Simulation summary

| Crystal | Space group | Method | Result |
|---|---|---|---|
| LaZnGa | C2/m, #12 | r2SCAN meta-GGA | lowest principal value of ρe-ph at 300 K from r2SCAN with any correction for spin-orbit interaction 54.34 uOhm cm |
| InAsO3 | Pnma | r2SCAN meta-GGA | crystal density 6.30 g/cc; energy relative to competing phases 43 meV per atom; crystal binding energy relative to isolated atoms 4.27 eV per atom |